| formula | space group | case | functional | remark | result |
|---|---|---|---|---|---|
| a shorted capacitor of polar (Pca21) HfO2 (001) between Ir(111) electrodes | - | 8 cation planes thick, fcc Ir strained to fit the film, abrupt single-domain model, polarization counted from cubic fluorite | r2SCAN+rVV10 | not checked against measurements; the electrode is strained by up to 6.4% | Ez in the film (+z along the out-of-plane polarization) 0.2 MV/cm |
| amorphous InGaZnO4 generated with a cooling rate of 3 K/ps | - | O atom (bonded to 2 In, 1 Ga and 1 Zn; 3.71 Å from the defect) at interstitial H (charge -1; as H on metal; nearest metals In at 1.9 Å, Zn at 1.9 Å, Zn at 2.5 Å, In at 3.2 Å and In at 3.3 Å) | HSE06 on r2SCAN geometries | such values missed their lab check; a learned potential made the glass; usually not the lowest form at this charge; includes a lasting rearrangement of the glass | ¹⁷O C_Q -1.59 MHz |
| a-SiO2 terminated by OH at an areal density of 4.1 nm⁻² | - | gain peak (mostly the antisymmetric C-H stretch of CH3 bonded to Si) in the infrared difference spectrum (after less before, reacting groups only, field normal to the surface, 20 cm-1 line width) of the step O-H* + SiMe3(OEt) → O-SiMe3* + EtOH, A_cell = 1.5 nm² | r2SCAN+rVV10 | such values missed their lab check in r2SCAN+rVV10; one small patch, and a learned potential made the glass; the product may have lower forms | harmonic wavenumber 3103 cm^-1 |
| clean Mo(110) surface | - | reaction BuSH → SBu* + H* (by S-H scission; BuSH = butanethiol), 10 Pa gas pressure, 1.12 nm² cell | transition-state theory on optB88-vdW//r2SCAN+rVV10 | r2SCAN+rVV10 missed its lab check on sticking probabilities | log10 of the net rate per site in s⁻¹ at 150 °C, ignoring competing reactions 4.4; log10 of the net rate per site in s⁻¹ at 250 °C, ignoring competing reactions 4.4; log10 of the net rate per site in s⁻¹ at 350 °C, ignoring competing reactions 4.3; log10 of the net rate per site in s⁻¹ at 450 °C, ignoring competing reactions 4.3 |
| tetragonal (P42/nmc) phase of Hf0.5Zr0.5O2 doped with In on 18.8% of cation sites, with 4.69% of the O sites vacant for charge compensation | - | fully relaxed, single Hf13Zr13In6O61 SQS | r2SCAN+rVV10 | not checked against measurements; the tetragonal cell is distorted, and is tetragonal only on average; nearer to cubic than to tetragonal | calculated band-gap energy (counting any defect levels) 3.67 eV |
| bare Ru(0001) | - | reaction C2F3O2* → C2F3O* + O* at a full inhibitor layer of CF3COOH (bound by CF3COOH → C2O2F3* + ½ H2; 6.3 per nm²), 1.57 nm² cell | transition-state theory on r2SCAN+rVV10 | this method missed its lab check on layers' densities and losses | Arrhenius parameter Ea for the forward rate constant at 250 °C 1.32 eV; log₁₀(Af/s⁻¹) at 250 °C 13.1; log10(kf/s⁻¹) at 250 °C 0.4; log10 of the forward rate per site in s⁻¹ at 250 °C, ignoring the reverse reaction 0.4 |
| amorphous oxide with a metal composition of In:Ga:Zn = 1:1:2 | - | O atom (bonded to 1 In, 2 Ga and 1 Zn; 3.08 Å from the defect) at an O vacancy holding one H (charge +1; as H on metal; the missing O was bonded to 1 In and 2 Zn; nearest metals Zn at 1.8 Å, In at 2.0 Å, Zn at 2.8 Å, Zn at 2.9 Å and Zn at 3.0 Å) | LAK on r2SCAN geometries | such values missed their lab check; a learned potential made the glass | ¹⁷O C_Q 3.28 MHz |
| thermal ALD of TiSi2 on Si-terminated C54-TiSi2(111) from Ti(N(CH3)2)3Cp, then SiCl4, then H2 | - | doses: 10 Pa for 2 s then 100 Pa for 10 s then 100 Pa for 10 s, with 5 s purges | a mean-field microkinetic model on RPBE//rev-vdW-DF2 (worse than guessing on published processes) | this model missed its lab check; the model has no sink for the precursor's carbon, so any that stays limits growth; saturation is unsure, as dense layers rebuild the surface; no growth of TiSi2; that may be false, as this functional puts deposition too far uphill | net GPC (Si, 400 °C) 0.00 atoms/nm²; net GPC (Ti, 400 °C) 0.00 atoms/nm² |
| Ca-Si co-doped wurtzite GaN with 25% Ca and 25% Si on the cation sites | - | σ = 0, monodomain, single SQS configuration, Ga24Ca12Si12N48 | HSE06 | the same calculation in r2SCAN+rVV10 missed its lab check | piezoelectric modulus d33 7.0 pm/V; piezoelectric modulus d31 -2.9 pm/V; piezoelectric modulus d15 -2.6 pm/V; effective d33,f of a film clamped by its substrate, along c 4.72 pm/V |
| gaseous OsOF3⁺ | - | triplet, cation of: trifluorooxoosmium | ωB97M-V//ωB97X-D3(BJ) | - | relative electronic energy of the singlet (triplet = 0) 0.17 eV |
| Au | Fm-3m | Ru replacing Au at the coherent twin interface with (111) twin plane | r2SCAN | - | Bader charge on Ru at the site closest to the fault plane 0.45 e; nearest-neighbour distance of Ru at the site closest to the fault plane 2.879 Å; ruthenium Bader net charge away from the fault (bulk-like site) 0.46 e; dNN(Ru) far from the fault 2.88 Å; V_rel (far from the fault) -2.6 Å^3 |
| gaseous Nb(NEt2)2⁻ | - | anion of: bis(diethylamido)niobium | ωB97M-V//ωB97X-D3(BJ) | - | lowest-energy spin multiplicity 3 |
| pair of neutral P and V atoms in vacuum | - | lowest electronic state found, relative to the separated-atom limit | scalar-relativistic MP2 | not checked against measurements | V(r = 0.15 Å) 11775.4 eV; V(r = 0.2 Å) 6743.9 eV; V(r = 0.25 Å) 4306.0 eV; V(r = 0.3 Å) 2894.2 eV; V(r = 0.35 Å) 1965.8 eV; V(r = 0.4 Å) 1378.9 eV |
| gaseous Al(EtCp) | - | name: (ethylcyclopentadienyl)aluminium | ωB97M-V//ωB97X-D3(BJ) | - | lowest-energy spin multiplicity 1 |
| a-Ga2O3 | - | Ga atom (bonded to 4 O; 3.88 Å from the defect) at interstitial H (charge -1; as a hydroxyl; nearest metals Ga at 2.2 Å, Ga at 2.7 Å, Ga at 3.0 Å, Ga at 3.2 Å and Ga at 3.3 Å) | r2SCAN | not checked against measurements; a learned potential made the glass; metals trap two of the electrons, and in HSE06 such forms are almost never as stable as charge +1; includes a lasting rearrangement of the glass; without the cell's charged background, about 0.2 eV higher per unit of positive charge; with the core hole its sign may differ | Ga 1s binding energy shift in the initial-state approximation, relative to the Ga mean in the pristine film -0.18 eV; Ga 1s binding energy shift in the initial-state approximation, relative to the same atom without the defect 0.13 eV |
| zinc-blende GaAs | F-43m | C on Ga's site, charge -1, no free-carrier scattering, 1e20 defects/cm³ | PBEsol (partly with r2SCAN force constants) + T-matrix and Boltzmann transport | the same calculation in r2SCAN missed its lab check on dopants that give free carriers; the defect's scattering is probably a little low; from a small supercell, whose images affect the defect strongly; the force constants are rough | lattice thermal conductivity at room temperature with defect scattering from force-constant changes only 24.6 W/mK |